First-principles data

Within PBEsol on HSE06 geometries, Lu on Hf's site next to Y on Hf's site in monoclinic HfO2 [P21/c] (charge -1, spin 1/2, about C1 symmetry, nucleus: O with 3 Hf at 2.05 to 2.16 Å, 2.65 Å from the atom with the most spin) (remark: this charge is never the stable one) is found to have a ¹⁷O isotropic hyperfine coupling constant of -9.84 MHz, an anisotropic part b of the ¹⁷O hyperfine interaction (A∥ = a_iso + 2b) of -18.5 MHz, a ¹⁷O C_Q of -1.78 MHz and a net unpaired spin inside the atomic Voronoi polyhedron of 0.119 electrons.

Within r²SCAN, an O atom (neighbours Ga at 1.92 Å (which has 6 O), Ga at 2.04 Å (5 O), In at 2.12 Å (6 O), In at 2.28 Å (6 O)) in amorphous 1:4:1 indium-gallium-zinc oxide (defect-free, quenched sample 8) (remark: not checked against measurements; a learned potential made the glass) is found to have an initial-state contribution to the O 1s binding energy shift from the average over O atoms in the defect-free film of -0.15 eV.

The etch step (*N)2(*NH)Ti(NH2) + HCl(g) → (*N)2(*NH)TiCl + NH3(g) (HCl replacing NH2; Ti in place of the reacting Si atom) on NH₂/NH-terminated β-Si₃N₄(0001) (6.0 NH₂/nm², 6.0 NH/nm²) (1.50 nm² cell) was studied in HSE06-D3(BJ)//r2SCAN+rVV10 with a CCSD(T) cluster correction (remark: not checked against measurements), where its ΔE_rxn from isolated reactants to adsorbed products (before desorption) equals -1.44 eV.

An O atom (of a hydroxyl; neighbours Zn at 1.94 Å (which has 4 O), Zn at 2.08 Å (4 O); H at 0.971 Å; 0.97 Å from the defect) at an O vacancy holding two H (charge +2; as one H on metal and a hydroxyl; the missing O was bonded to 4 In; nearest metals In at 2.2 Å, In at 2.2 Å, In at 2.5 Å, Zn at 3.0 Å and In at 3.1 Å) in amorphous 2:1:3 indium-gallium-zinc oxide was studied in r2SCAN ΔSCF (remark: a learned potential made the glass; includes a lasting rearrangement of the glass; without the cell's charged background, about 0.2 eV higher per unit of positive charge), where its O 1s XPS binding energy shift vs. the mean over O atoms in the defect-free film equals 1.19 eV.

wurtzite AlN with In on 12.5% of the cation sites and Gd on 12.5% of the cation sites (stress-free, one quasi-random Al36In6Gd6N48 cell, uniform polarization reversal through the layered hexagonal structure) was studied in r2SCAN+rVV10 (remark: 4f levels left out), where its cell volume per cation at the saddle point equals 22.69 Å3, its c/a at the transition state equals 1.296 and its calculated bandgap (at the transition state) equals 2.3 eV.

An O atom (of a hydroxyl; neighbours Zn at 1.96 Å (which has 5 O), Ga at 2.10 Å (5 O), Zn at 2.40 Å (5 O); H at 0.973 Å; 0.97 Å from the defect) at interstitial H (charge +1; as a hydroxyl; nearest metals Zn at 2.4 Å, Ga at 2.7 Å, Zn at 2.8 Å, Ga at 2.8 Å and Zn at 2.9 Å) in InGaZnO₄ in a low-density amorphous state at 5.53 g/cm³ was studied in r2SCAN with half a core hole (remark: such values missed their lab check; a learned potential made the glass), where its shift in the O K-edge absorption threshold with respect to the same atom without the defect equals 2.07 eV and its O K-edge XANES centroid shift (same atom, with defect minus without) equals 0.97 eV.

CH₃CH₂I(ad) on a Rh(111) slab preloaded with 1.9 C5H4Et groups per nm² (1.57 nm² cell) was studied in RPBE//rev-vdW-DF2 (remark: the same calculation in rev-vdW-DF2 missed its lab check on clean surfaces; the clean surface's cell may differ in width), where its adsorption energy difference from the bare surface (positive if weaker) equals 0.20 eV.

An interstitial O atom (Oᵢ) in aluminium nitride (AlN) (net spin 0 μB at charge 0 and 1 μB at charge -1) was studied in r2SCAN + one-dimensional multiphonon theory with HSE06 coupling (remark: one charge is never the lowest (negative U); the carrier changes its orbital on the way; one vibration describes it poorly; other routes probably dominate; such values missed their lab check badly, and real capture can be far faster), where its direct multiphonon hole capture cross-section at 300 K, charge state -1 equals 5.2e-17 cm².

Within r2SCAN+rVV10, H adsorbed on clean GaAs(110), coverage 3.0 nm⁻² (1.35 nm² cell) is found to have a number of cleaved back bonds in the supercell of 0.

Within PBEsol on r2SCAN geometries, Os dissolved in AlSc [Pm3̄m] (rich limits set by the pure elements or spontaneous vacancies, ignoring other compounds) (remark: the same calculation in r2SCAN missed its lab check) is found to have an equilibrium activation energy Q for diffusion via Al vacancies in the Sc-rich limit, measured from its lowest-energy site of 3.29 eV and an activation energy for Al-vacancy-mediated diffusion at equilibrium under Al-rich conditions, referenced to the most stable site of 4.23 eV.

the aqueous cleavage of the Si-H bond of Si(OH)3-H by acid hydrolysis with H3O⁺ (3 further explicit waters, etchant at 1 mol/L, associative path) was studied in PBE0-D3(BJ)/SMD//B3LYP-D4 (remark: this method missed its lab check; probably too high, as the hydronium must stay beside the bond), where its Gibbs free energy of the reactant complex relative to the separated reactants at 25 °C equals 21.9 kJ mol⁻¹, its ΔG for forming the first intermediate, an adduct, from the separate reactants at 25 °C equals 66.3 kJ mol⁻¹, its ΔG(separated reactants → adduct Int2) at 25 °C equals 63.2 kJ mol⁻¹ and its Gibbs energy of the third transition state relative to the separated reactants (Si-H breaks and 2 H transfers, 25 °C) equals 113.9 kJ/mol.

An H atom (of a hydroxyl; nearest O at 0.971 and 2.19 Å; its O has Ga at 2.19 Å (which has 6 O), In at 2.25 Å (5 O), In at 2.31 Å (6 O)) at interstitial H (charge +1; as a hydroxyl; nearest metals Ga at 2.5 Å, In at 2.6 Å, Ga at 2.6 Å, In at 2.6 Å and Ga at 2.7 Å) in amorphous oxide of In and Ga in the atomic ratio 1:5 was studied in LAK on r2SCAN geometries (remark: such values missed their lab check, which had only other elements; a learned potential made the glass), where its ²H QCC (C_Q) equals 0.279 MHz and its asymmetry η_Q of the quadrupole coupling tensor equals 0.01.

Within HSE06-D3//r2SCAN+rVV10, SiH2(NEt2)2 adsorbed on α-cristobalite SiO2(101) with 4.9 F per nm² (coverage 0.61 per nm², intact) (remark: not checked against measurements) is found to have an E_slab+ads − E_slab − E_ads,free of -0.67 eV.

the dissociation of TaCl₅* into TaCl₄* and Cl* on the Si-terminated TaSi₂(101̄2) surface precovered with 11.8 Si atoms/nm² (1.53 nm² cell) was studied in harmonic transition-state theory on optB88-vdW//rev-vdW-DF2 (remark: the same calculation in rev-vdW-DF2 missed its lab check on clean surfaces' barriers; a ligand has nearly left the adsorbed molecule; may be too fast, as any rise to the separated fragments isn't counted), where its log10 k_fwd (s⁻¹) at 200 °C equals 12.1, its log10 k_fwd (s⁻¹) at 300 °C equals 12.2 and its log10 k_fwd (s⁻¹) at 400 °C equals 12.2.

Within optB88-vdW//rev-vdW-DF2, the reaction Ru(PhEt)* + O* → Ru* + cyclo[C(CH2CH3)CH(O)CHCHCHCH]* on Ru(10-11) (PhEt: ethylbenzene) (remark: the same calculation in rev-vdW-DF2 missed its lab check; the saddle is only one stage's, and another may be higher; DFT didn't follow the whole path) is found to have an activation barrier with respect to the separately adsorbed reactants of 2.48 eV.

Al/Ru-terminated RuAl(110) with adsorbed Al(C₂H₅)F was studied in optB88-vdW//rev-vdW-DF2 (remark: the same calculation in rev-vdW-DF2 missed its lab check), where its ΔE_f [Al(s), CH₄(g), HF(g), H₂(g) reference] equals -1.79 eV.

the reaction Ir(C2H4)2(acac)* → Ir(C2H4)2* + acac* on Ir(111) precovered with 11.2 Al per nm² (1.61 nm² cell, acac: acetylacetonate) was studied in harmonic transition-state theory on r2SCAN+rVV10//rev-vdW-DF2 (remark: the same calculation in rev-vdW-DF2 missed its lab check on clean surfaces' barriers; the surface itself rearranges; an adsorbed state may be short-lived; the search may have missed a lower arrangement of the layer; DFT didn't follow the whole path; may be too fast, as any rise to the separated fragments isn't counted), where its log10 k_fwd (s⁻¹) at 200 °C equals 10.8, its log10 k_fwd (s⁻¹) at 300 °C equals 11.3 and its log10 k_fwd (s⁻¹) at 400 °C equals 11.6.

The reaction GaH* + Cl* + H2(g) → GaH2* + HCl(g) at a top Ga atom (originally bonded to 3 N and 2 Cl) on GaN(0001):Cl (3 Cl per 4 top Ga) (1.05 nm² cell) was studied in HSE06-D3(BJ)//r2SCAN+rVV10 (remark: not checked against measurements; a state may be metastable; the polar slab has an unscreened field), where its reaction energy of ligand uptake equals 4.12 eV.

an O vacancy with 2 N in place of 2 O beside it near the interface of Al2O3 on cation-terminated In0.5Ga0.5As(001) (0.1 Å into the In0.5Ga0.5As from interface 1, the upper cation-terminated (001) face of In0.5Ga0.5As against Al2O3) was studied in HISS (remark: one site in one model; shallow levels aren't counted), where its equilibrium charge state with E_F = E_VBM of In₀.₅Ga₀.₅As equals 0.00 e and its stable charge state at the CBM of In₀.₅Ga₀.₅As equals -1 e.

Atomic site-swapping disorder in Al₃Cu₂ [P3̄m1] (long-range order parameter 0.00, where 1 is ordered and 0 random) was studied in r2SCAN on PBEsol geometries (remark: the lattice partly rebuilt itself on relaxing; a cell changed shape, which a film might not allow; not fully relaxed), where its DOS at E_F equals 0.28 states/(eV atom) and its energy per atom relative to the perfect crystal equals 0.142 eV/atom.

A surface Ta atom (bonded to H and 5 N; 0.7 Å below the adsorbate-free surface's top heavy atom; one of 2 alike) beside intact adsorbed B2H6 on clean, distorted cubic TaN(100) surface (coverage 0.65 per nm²) was studied in r2SCAN ΔSCF on r2SCAN+rVV10 geometries (remark: its lab check passed, but had no case like this; the thin slab distorts; the surface is metastable, as it has a lower form; the slab is probably too thin, so it may be 0.4 eV off; its calibration, in a metal, may not carry over; at best metastable, as a reacted form is lower), where its E_B(Ta 4f7/2) (E_F = 0, calibrated to one experimental line) equals 23.85 eV.

the prereaction complex for the addition MoO₂Cl₂(g) + HCOOH(g) → MoO(HCOO)(OH)Cl₂(g) (singlet) was studied in ωB97X-D3(BJ), where its d(H–O) for the bond broken by the reaction equals 0.99 Å, its Mayer bond index of the H-O bond that the reaction cleaves equals 0.92, its molybdenum–oxygen distance for the bond that the reaction forms equals 2.47 Å, its Mayer bond order (MBO) of the Mo–O bond created during the reaction equals 0.22, its hydrogen–oxygen distance for the bond that the reaction forms equals 1.80 Å and its Mayer bond order (MBO) of the H–O bond created during the reaction equals 0.06.

gaseous Co(vtms)(CO)(NO) (name: carbonyl(nitrosyl)(vinyltrimethylsilane)cobalt) was studied in PBE0-D3(BJ)//ωB97X-D3(BJ) (remark: not checked against measurements; the double hybrid and the other functionals disagree), where its E(neutral) − E(anion) with both at the neutral equilibrium geometry equals 0.76 eV and its adiabatic EA equals 1.09 eV.

Within RPBE at r2SCAN's lattice, the complex formed by a Ca dopant on an Al site and a C dopant on an Al site (Ca_Al–C_Al) in sapphire (aluminium oxide) (charge -3, C1 symmetry, local vibrational mode: the only one found about its light atoms) (remark: its lab check passed, but had no case like this) is found to have a harmonic vibrational wavenumber of 1046 cm-1.